crystal & symmetry & method & remark & result \\
\hline
TaAg$_{2}$Al$_{3}$ & P4mm, tetragonal & MS-B86bl & - & DOS within ~0.2 eV of E$_{F}$ 0.424 states/eV per atom \\
GdMnCo$_{4}$ & F-43m, cubic & HSE06 hybrid DFT & not the ground state & DOS within ~0.2 eV of E$_{F}$ 0.382 states/eV per atom; degree of spin polarisation around E$_{F}$ 14.97 %; maximum atom-resolved spin moment 6.732 μ_B \\